DFT results

[r²SCAN] ordered SrMg₀.₅Zn₁.₅Au₂ [P-4m2, #115]: wavelength (dip in reflectance) = 630 nm, reflectance (dip in reflectance) = 71 %